First-principles data

the Sn2Ge2SeTe3 (010) surface [Cm, no. 8] (8.6 Å film) was studied in HSE06@PBE, where its calculated lowest direct bandgap equals 1.144 eV.
Within PBE, a neutral Se monovacancy (site 3 of 7) in W3MoSe7Te [Cm, no. 8] (24-atom cell, from the pure elements) (remark: doubtful: it includes the strain energy of another functional's geometry) is found to have an E_form of 3.25 eV.
The (001) surface of scheelite-type SrMoO4 [I41/a] (6.1 Å film) was studied in PBE0@PBE, where its conduction band minimum below the vacuum level equals 2.31 eV.
the AuAlAsBr (010) surface [Cc, no. 9] (18.2 Å film) was studied in PBE, where its conduction band minimum below the vacuum level equals 3.58 eV.